Simulation summary

With RPBE, we obtain for Ag3Cu2NiSn2 in Amm2 (-1.5% biaxial strain in the (010) plane) a calculated VBM–CBM gap of 0.00 eV.